Computed values

In the lab, bulk Ag (Fm-3m) shows a band gap of 0 eV (a metal, no gap). Calculations on the (10-11) surface of 4H-Ag (P63/mmc) (4.2 Å film) with DFT-r2SCAN yield a theoretical bandgap energy of 0.00 eV.
With HSE03+SOC, we obtain for the (100) ordered InSe$_{0.5}$S$_{0.5}$ surface (P2/m) (film 18.5 angstroms in thickness) a theoretical bandgap energy of 0.00 eV.
Calculations on Sc$_4$Cu$_3$AgO$_8$ (Imm2) with DFT-HSE06 yield a theoretical bandgap energy of 3.63 eV.
Calculations on lithium hexachlorohafnate (R$\bar{3}$) with HSE06+D3 yield a theoretical bandgap energy of 5.57 eV.
Calculations on YSc$_2$In$_2$N$_5$ (I4/mmm) with DFT-HSE06 yield a theoretical bandgap energy of 1.68 eV.
In the lab, bulk AuSn2 (Pbca) shows a band gap of 0 eV (a metal, no gap). Calculations on the (001) AuSn$_2$ surface (C2/c) (film 10.7 angstroms in thickness) with HISS yield a theoretical bandgap energy of 0.00 eV.
Calculations on MoFe4 (I4/m) with DFT-r2SCAN (remark: doubtful) yield a theoretical bandgap energy of 0.00 eV.
Calculations on Mn$_2$Au$_4$Pd$_3$ (C2/m) with DFT-HSE06 (remark: not the ground state) yield a theoretical bandgap energy of 0.00 eV.